Computed values

Formula & Case & Theory & Remark & Adsorption energy relative to the isolated gas-phase atom (positive = exothermic) [eV] \\
\hline
single W adatom on Si(100)-(2×1), with one OH and one H on each dimer, and every OH on the same side of the row & including any reaction with the surface & HSE06+D3(BJ)//r²SCAN+rVV10 & the same calculation in r2SCAN+rVV10 missed its lab check; an atom lies within the surface; it reacts with the surface, and a lower structure may well be missing & 4.18 \\
isolated Cu atom on TiN(111) capped with a complete layer of O on the lattice sites of the next N layer & unreacted with the surface & r²SCAN+rVV10 & this method missed its lab check; an idealized termination & 2.00 \\
single Ru adatom on α-cristobalite SiO2(101) with 4.9 NH2 per nm² & unreacted with the surface & r²SCAN+rVV10 & this method missed its lab check; may include a change of the surface itself; an atom lies within the surface; the surface is metastable, as it has a lower form & 1.83 \\
single Sn adatom on hydroxylated α-Al2O3(0001), with 15.3 bridging OH per nm² & unreacted with the surface & r²SCAN+rVV10 & this method missed its lab check & 1.37 \\